{"formula": "BaSrMnSnO6", "sg": "P3m1, #156", "xc": "PBE", "magnetic moment per atom [μB/atom]": 0.30}
{"formula": "ordered Mg0.5Cd0.5S", "sg": "R3m, #160", "case": "(0001) biaxial strain, ε = +1%", "xc": "RPBE", "remark": "without LO-TO splitting", "maximum zone-center phonon frequency (no LO-TO splitting) [cm-1]": 311}